| formula | symmetry | case | theory | remark | result |
|---|---|---|---|---|---|
| cubic AlAs₈Ga₇ | F4̄3m | Ptᵢ, an ordered alloy | HSE06 | a lower state may be missing; a further charge may be stable; this method missed its lab check | maximum stable charge state, q_max 1 e; lowest stable net charge 0.00 e |
| sapphire (aluminum(III) oxide) | - | nearest-neighbor C(O)–Y(Al) pair, charge +3, spin 1/2, about C1 symmetry, nucleus: O with 3 Al at 1.81 to 1.92 Å and 1 Y at 2.48 Å, 2.6 Å from the atom with the most spin | r²SCAN on HSE06 geometries | in a test radical the isotropic part was over 25% off the all-electron value | isotropic ¹⁷O hyperfine constant A_iso -9.78 MHz; axial component of the ¹⁷O hyperfine tensor, (A∥ − A_iso)/2 -3.99 MHz |
| a bilayer of HfSSe (Se-Hf-S from the bottom) on HfSe2 sliding from AbC AcB to AbC BaC stacking | - | sites lettered from the bottom, anions in capitals, strained to a common lattice | LDA | not checked against measurements; rough, as the gap is nearly or fully closed | change in the electrostatic potential jump, upper minus lower vacuum -228.6 mV; switchable 2D sheet polarization (half the size of the change in dipole per area normal to the plane) 1.012 pC/m; sliding energy barrier per unit cell out of AbC AcB stacking 14.67 meV per unit cell; areal energy barrier to sliding, leaving the AbC AcB stacking configuration 1.274 meV/Å²; sliding energy barrier per unit cell out of AbC BaC stacking 11.18 meV per unit cell; interlayer shear strength τs out of AbC AcB stacking 295 MPa |
| H/Ru(0001) (1 ML, fcc hollow) | - | C atom (bonded to 3 H and N) of intact adsorbed MeNH2, coverage 0.99 per nm² | RPBE ΔSCF on r²SCAN+rVV10 geometries | its lab check passed, but had no case like this | C 1s BE (vs. EF, one-point calibration to experiment) 285.92 eV |
| amorphous InGaZnO_x (In/Ga/Zn molar ratio 3/2/1) | - | O atom (bonded to 1 In and 2 Ga; 2.96 Å from the defect) at interstitial H (charge -1; as a hydroxyl; nearest metals Ga at 2.6 Å, Ga at 2.6 Å, In at 2.6 Å, Ga at 2.6 Å and In at 2.7 Å) | r2SCAN | not checked against measurements; a learned potential made the glass; it may ionize in a larger cell; metals trap two of the electrons, and in HSE06 such forms are almost never as stable as charge +1; without the cell's charged background, about 0.2 eV higher per unit of positive charge; with the core hole its sign may differ | O 1s XPS binding energy shift (initial-state approximation) referenced to the mean of all O sites in the defect-free film -0.03 eV; initial-state contribution to the O 1s binding energy shift, referenced to the same atom with no defect present -0.12 eV |
| Zr in place of one Ti atom 0.2 Å below the TiN(100) surface | - | - | rev-vdW-DF2 | this method missed its lab check on pure metals | substitution energy of Zr for Ti relative to bulk Zr and bulk Ti -0.05 eV; segregation energy E_seg with respect to the same type of site at a depth of 4.2 Å (negative if this site is favoured) -0.58 eV |
| amorphous Ga₂O₃ (a-Ga₂O₃) | - | Ga atom (bonded to 6 O; to 4 O without the defect; 3.91 Å from the defect) at an O vacancy (charge +2; the missing O was bonded to 3 Ga; nearest metals Ga at 1.6 Å, Ga at 2.5 Å, Ga at 2.7 Å, Ga at 3.2 Å and Ga at 3.3 Å) | r2SCAN | not checked against measurements; a learned potential made the glass; without the cell's charged background, about 0.2 eV higher per unit of positive charge; with the core hole its sign may differ | Ga 1s XPS binding energy shift (initial-state approximation) referenced to the mean of all Ga sites in the defect-free film 0.10 eV; initial-state contribution to the Ga 1s binding energy shift, referenced to the same atom with no defect present 0.19 eV |
| monoclinic HfO2 | P21/c | interstitial Rh, charge +2, spin 1/2, about Ci symmetry, nucleus: O with 4 Hf at 2.18 to 2.28 Å, 2.61 Å from the atom with the most spin, mean of 2 alike | PBEsol on HSE06 geometries | - | isotropic ¹⁷O hyperfine constant A_iso -38.5 MHz; axial component of the ¹⁷O hyperfine tensor, (A∥ − A_iso)/2 -14.2 MHz; spin density integrated over the atom's Voronoi cell 0.095 electrons |